Calculated properties

compound; symmetry; case; functional; remark; result; measured
Nb2IrTe6; No. 162; -; r2SCAN+rVV10; -; "density 7.61 g/cm³; E_compound − E_competing phases 156 meV/atom; crystal binding energy relative to isolated atoms 4.36 eV per atom; DOS at EF 0.32 per eV per atom"; -
scheelite-type SrMoO4; I41/a; -; r2SCAN+rVV10; -; magnetization M 0.00 μB/atom; -
FeCuSb; No. 129; -; DFT (r2SCAN); -; "modulus of rigidity 46 GPa; Young's modulus 121 GPa"; -
defect chalcopyrite mercury gallium selenide; No. 82; -; DD-r2SCANH with spin-orbit coupling; -; calculated bandgap 1.97 eV; band gap 1.95 eV (single crystal, photoelectric measurements)
InGa2AlO6 (110); No. 15; -; DD-RSH-CAM, as a correction to r2SCAN+rVV10; about 0.6 eV more on a face of like energy; "ionisation energy (DD-RSH-CAM) 8.96 eV; electron affinity (EA) from the DD-RSH-CAM hybrid functional 3.53 eV"; -
Hf3C2N; No. 164; -; r2SCAN+rVV10; -; magnetization M 0.00 μB/atom; -
Ag2BeSiS4; No. 82; interstitial iron; r2SCAN, against HSE06's band edges; -; "defect donor level below the conduction band edge 1.44 eV; acceptor energy level EA measured from the top of the valence band 3.11 eV; ionisation energy of the defect's deepest level with respect to the closer band edge 1.44 eV"; -
TaV5C6; No. 12; -; DFT-PBEsol; -; "modulus of rigidity 221 GPa; Young's modulus 542 GPa"; -
Sr5Nb4O15 (0001); No. 164; -; r2SCAN+rVV10; -; IP 5.41 eV; -
SnSb2Te4 (0001); No. 166; -; r2SCAN+rVV10; -; IP 5.07 eV; -
Fe2NiP; No. 82; -; DFT (r2SCAN); -; formation energy from the elements -0.32 eV per atom; -
Hg16Cd15TcO16Se16; No. 1; -; DFT (r2SCAN); -; mean atomic volume 21.6 Å³ per atom; -
BiSc3Te2; R-3m; -; DFT (r2SCAN); -; mean atomic volume 26.2 Å³ per atom; -
CsNi2As2; C2/m; (001) surface; the study of adsorption in BEEF-vdW (on RPBE's structures); -; "standard deviation of the hydrogen adsorption energy over the BEEF-vdW ensemble 0.09 eV; standard deviation of the sulfur adsorption energy over the BEEF-vdW ensemble 0.16 eV; σ_BEEF-vdW(ΔE_ads(H) − ΔE_ads(S)) 0.20 eV"; -
zinc-blende cadmium(II) sulfide (110); No. 216; -; DFT (r2SCAN); on (110), next to Cd and S; "ΔE‡_diss(H2*, r²SCAN) 1.14 eV; energy barrier for dissociating gaseous H2 on the surface (r²SCAN) 1.072 eV; r²SCAN co-adsorption energy of adjacent H2 fragments 0.77 eV; transition-state energy ETS for dissociative adsorption of H2 (r²SCAN) 1.07 eV"; -
BaSn3O4; P-62c; -; hybrid DFT (HSE06); -; "calculated Eg^dir 2.57 eV; bandgap calculated with spin–orbit coupling (SOC) 2.56 eV"; -
Ca3Nb2O8; No. 12; -; DFT (r2SCAN); -; "density 3.80 g/cm³; E_compound − E_competing phases 104 meV/atom; crystal binding energy relative to isolated atoms 6.34 eV per atom"; Ca3Nb2O8 (phase not stated): density 4.23 g/cm³
Ti3CrPt12; P4/mmm; -; DFT (r2SCAN); -; "modulus of rigidity 110 GPa; Young's modulus 288 GPa"; -
Ag23Cu(PO4)8; I-4; -; HSEsol; -; calculated bandgap 1.05 eV; -
ZrCrMn; Pm; -; DFT (r2SCAN); -; "maximum on-site magnetic moment 3.24 Bohr magnetons; magnetic polarization J 0.00 T; abs(P(EF)) 23 %"; -
SrGa2B2O7; No. 63; -; hybrid DFT (HSE06); -; formation energy from the elements -2.46 eV per atom; -
Pt7Ga; Fm-3m; -; DFT (r2SCAN); -; magnetization M 0.00 μB/atom; -
ThCu4Au; F-43m; -; DFT-PBEsol; -; formation energy from the elements -0.31 eV per atom; -
TiGe (211); No. 62; -; r2SCAN+rVV10; -; surface energy per unit area 1.63 J/m2; -
barium tungstate-II; -; -; DFT (r2SCAN); -; "modulus of rigidity 33 GPa; Young's modulus 84 GPa"; -
MnGaF5; No. 15; -; DFT (r2SCAN); -; magnetization M 0.00 μB/atom; -
SrIn2Te2Se2; No. 66; hafnium-on-strontium substitution; r2SCAN+rVV10, against HSE06's band edges; -; "acceptor energy level EA measured from the top of the valence band 1.75 eV; ionisation energy of the defect's deepest level with respect to the closer band edge 0.93 eV"; -
huntite-type lanthanum iron borate; -; -; r2SCAN+U; -; bulk elastic modulus 174 GPa; -
Ru5ZnSi4 (110); No. 123; -; DFT (r2SCAN); -; r²SCAN adsorption energy E_ads of molecularly adsorbed N2 -0.88 eV; -
Ca2Ni7P4; Pmn21; -; DFT (r2SCAN); -; formation energy from the elements -0.79 eV per atom; -
Lu2MoO6 (110); No. 15; -; HSE06, as a correction to r2SCAN; about 1.5 eV less on a face of like energy; "depth of the HSE06 conduction band minimum below the vacuum level 5.59 eV; HSE06-calculated ionization energy (IE) 9.04 eV"; -
Fe2Al; No. 164; -; DFT (r2SCAN); -; bulk elastic modulus 155 GPa; -